Computed values

At the a collision-limit estimate on ωB97M-V//PBE0-D3(BJ) level, the gas-phase reaction SiPh4 → SiPh3 + Ph (remark: not checked against measurements) shows a common logarithm of an upper bound on the high-pressure-limit rate constant in s⁻¹ at 200 °C of -27.0, a common logarithm of an upper bound on the high-pressure-limit rate constant in s⁻¹ at 300 °C of -18.6 and a common logarithm of an upper bound on the high-pressure-limit rate constant in s⁻¹ at 400 °C of -12.8. According to r2SCAN+rVV10, the reaction AsH3(g) → AsH2* + H* (dissociative adsorption) at the two atoms of one dimer (bare Ge and bare Ge) on clean Si(001)-2x1 surface whose first and second atomic layers are Ge (2.36 nm² cell) (remark: this method missed its lab check on barriers) has an activation barrier relative to the adsorbed state of 0.79 eV, a saddle-point energy relative to the separated reactants of -0.05 eV and a barrier for the reverse reaction of 1.69 eV. At the r2SCAN+rVV10 with PBEsol's Born charges and ε∞ level, rock-salt MgO with 2 Be for Mg in 16 formula units (lowest arrangement found, stress-free, space group Cc, pseudocubic axes a ≤ b ≤ c, single domain at 0 K and fixed strain) (remark: this method missed its lab check; r2SCAN+rVV10 misses the rise in permittivity seen in real (Be,Mg)O films) shows a mean static relative permittivity of 9.60, a static dielectric constant ε$_0$ in the a direction of 9.62, a static dielectric constant along b of 9.72 and a static dielectric tensor component ε$_{cc}$ of 9.47. According to ωB97M-V//ωB97X-D3(BJ), the gas-phase dissociation CF2ClI → CFClI + F (remark: not checked against measurements) has a BDE(0 K) of 4.86 eV. According to RPBE//rev-vdW-DF2, CH$_3$NCH_ad → CH$_3$N_ad + CH_ad on ZrSi$_2$(021) (Si-term., c < a < b) has an intrinsic activation energy of the surface step, from the adsorbed reactant of 1.13 eV. At the PBE0-D3(BJ)//ωB97X-D3(BJ) level, the gas-phase dissociative ionization e⁻ + In(iPr)3 → In(iPr)2⁺ + iPr + 2 e⁻ (remark: not checked against measurements) shows a minimum energy thermochemically required for the reaction at 0 K of 7.58 eV. According to optB88-vdW//rev-vdW-DF2, the breakdown of surface-bound CH$_2$C(C)CHCHC to adsorbed CHCHC and CH$_2$CC fragments on (010)-oriented ScSi (Sc/Si surface termination, unit cell edges c < a < b) (remark: not checked against measurements) has an energy of reaction with all species adsorbed separately of 0.30 eV. At the transition-state theory on r2SCAN+rVV10 level, the reaction P-O + HF → P-F + H-O of one molecule with one P-O bond in BPSG dielectric containing three boron and two phosphorus atoms per 14 silicon atoms (represented by Si$_{28}$B$_6$P$_4$O$_{75}$) (at one 1.57 Å bond picked as typical, with the attacked P bonded to 4 O, and the leaving O to 1 P and 1 Si at an angle of 134° to the bond) (remark: not checked against measurements; the glass is a bond-switching model; other bonds change too; may be several orders of magnitude too high; the highest of 2 saddles; the H passes by way of another atom; a higher saddle may lie on the way; no tunnelling or back reaction) shows a log₁₀ of the elementary-step rate constant in s⁻¹ once the molecule has reached the bond, at 25 °C of -13.1 and a common logarithm of the rate per bond in s⁻¹ at sorption equilibrium with 1 bar of gas at 25 °C of -13.1. According to r²SCAN, an O atom (bonded to 1 In, 1 Ga and 1 Zn; 2.68 Å from the defect) at an O vacancy holding one H (charge +1; as H on metal; the missing O was bonded to 3 In and 1 Zn; nearest metals Zn at 1.8 Å, In at 2.2 Å, In at 2.4 Å, In at 2.6 Å and In at 3.2 Å) in a-InGaZnO (In:Ga:Zn = 2:1:2) (remark: not checked against measurements; a learned potential made the glass; without the cell's charged background, about 0.2 eV higher per unit of positive charge; with the core hole its sign may differ) has a ΔE$_B$(O 1s, initial state) with respect to the pristine-film O average of -0.26 eV and a ΔE$_B$(O 1s, initial state) with respect to the same site in the defect-free cell of -0.04 eV. According to r2SCAN+rVV10, InMe3 adsorbed on Si(111), with one CH3 on each top Si atom (coverage 0.87 per nm², intact) has an E$_{def}$,surf of 0.01 eV, a deformation energy of the adsorbate of 0.01 eV, an E$_{int}$ between the deformed adsorbate and surface of -0.51 eV and a nonlocal dispersion contribution to the adsorption energy of -0.28 eV. At the rev-vdW-DF2 on r2SCAN+rVV10 geometries level, one triplet O2 molecule in normal-density amorphous SiO$_2$ generated by bond switching (at one cell's bottleneck, in a ring of 7 Si and 7 O atoms, centred 2.46 Å from the nearest atom of the undisturbed glass, closest contact O to O 2.52 Å) (remark: the same calculation in r2SCAN+rVV10 missed its lab check on average over such films; the glass is a bond-switching model; the search can miss sites where the gas takes an electron or reacts) shows an E$_{TS}$ − E$_{gas}$ for permeation (TS: highest point of the easiest path through the glass, gas: free-gas reference state) of 0.57 eV. At the rev-vdW-DF2 level, F/Al(111) (2.0 F atoms/nm², most stable site) (remark: this method missed its lab check on pure metals; has an imaginary mode, so a lower structure may lie near) shows an adsorption energy (F taken from gaseous HF minus ½ H2, negative if exothermic) of -1.45 eV. At the r2SCAN+rVV10 with HSE06 band edges level, a P substitutional on S (P$_\text{S}$) in 2H-MoS$_2$ (P6$_3$/mmc) (in the growth that favours it most, with chemical potentials relative to the elements of -0.28 eV for P and -0.91 eV for S) (remark: not checked against measurements) shows a defect formation energy at the valence band maximum (q = -1) of 1.39 eV and a defect formation energy at mid-gap of 0.65 eV. At the scalar-relativistic r2SCAN level, an isolated system of one neutral arsenic atom and one neutral lanthanum atom (lowest electronic state found) shows an E$_{HOMO}$ at R = 1.3 Å of -2.91 eV, an E$_{HOMO}$ at R = 1.4 Å of -2.94 eV, an E$_{HOMO}$ at R = 1.5 Å of -2.72 eV, an E$_{HOMO}$ at R = 1.6 Å of -2.90 eV, an E$_{HOMO}$ at R = 1.8 Å of -2.98 eV and an E$_{HOMO}$ at R = 2 Å of -3.07 eV. At the r2SCAN+rVV10 level, a free-standing (100) film of 12 cation layers cut from polar orthorhombic (Pca21) Hf0.5Zr0.5O2 (polar axis c, Hf and Zr in alternate planes, bare) (remark: not checked against measurements) shows a mean d(M–O_2c) at the P⁻ surface of 2.02 Å, an avg. O Bader charge (bound to 2 cations, negative polar face) of -1.27 e, a mean d(M–O_3c) at the P⁻ surface of 2.08 Å, an avg. O Bader charge (bound to 3 cations, negative polar face) of -1.31 e, a mean d(M–O_4c) at the P⁻ surface of 2.23 Å and an avg. O Bader charge (bound to 4 cations, negative polar face) of -1.35 e. At the optB88-vdW//rev-vdW-DF2 level, the bond scission of adsorbed HCOO that gives CO$_2$* and H* on rhodium (211) (remark: the same calculation in rev-vdW-DF2 missed its lab check) shows an intrinsic activation energy of the surface step, from the adsorbed reactant of 1.18 eV.